Computed values

r²SCAN run on MgHg₄S₄Se (R3m, #160), +1.6% isotropic strain within the (0001) plane finished: lattice parameter along the a axis = 4.271 Å, c-axis length = 50.32 Å, theoretical density = 6.480 g/cm^3, average nearest-neighbor distance = 2.558 Å, minimum distance from Mg to its nearest neighbors = 2.455 Å, longest Mg bond length in the first coordination shell = 2.578 Å
r²SCAN run on CaZnOS (P63mc), +0.75% uniaxial strain along [11-20] finished: lattice parameter along the a axis = 3.751 Å, c-axis length = 11.31 Å, theoretical density = 3.683 g/cm^3, average nearest-neighbor distance = 2.106 Å, minimum distance from O to its nearest neighbors = 1.898 Å, longest O bond length in the first coordination shell = 1.898 Å [lab value: unstrained CaZnOS (hexagonal, P63mc): a = 3.757 Å, density = 3.66 g/cm³ (calculated from lattice parameters)]
r2SCAN+rVV10 run on α-PbO (P4/nmm, #129), +1.5% axial strain in the [001] direction finished: lattice parameter along the a axis = 3.984 Å, theoretical density = 9.222 g/cm^3, average nearest-neighbor distance = 2.321 Å, minimum distance from O to its nearest neighbors = 2.321 Å, longest O bond length in the first coordination shell = 2.321 Å, mean transverse strain ε_trans = -0.177 % [lab value: unstrained PbO (litharge (red, α, B10 type), P4/nmm): a = 3.96 Å; unstrained PbO (tetragonal, P4/nmm): density = 9.355 g/cm³]
r²SCAN run on MgCd₂S₂Se (I4̄m2, #119) finished: lattice parameter along the a axis = 4.177 Å, c-axis length = 17.55 Å, theoretical density = 4.255 g/cm^3, average nearest-neighbor distance = 2.522 Å, minimum distance from Mg to its nearest neighbors = 2.461 Å, longest Mg bond length in the first coordination shell = 2.461 Å